Al2O3/Si(001), Al atom (bonded to 3 O at 1.79 to 1.81 Å and 1 Al at 2.46 Å; 1.6 Å from the defect's centre; 6.9 Å into the amorphous Al2O3 from the other interface) at an O vacancy (charge 0; 6.7 Å into the amorphous Al2O3 from the interface) in a stack by PBEsol ΔSCF on HSE06 geometries (remark: atoms' shifts narrowly missed their lab check; one small model of the interface; includes a wider rearrangement of the stack; the frozen core made Al's shifts 12% off in test molecules) -> core-level Al 2p binding-energy shift (relative to the mean line inside the amorphous Al2O3 without the defect) -1.16 eV, initial-state part of the Al 2p shift (relative to the mean line inside the amorphous Al2O3 without the defect) -0.70 eV, final-state (screening) part of the Al 2p shift (relative to the mean line inside the amorphous Al2O3 without the defect) -0.46 eV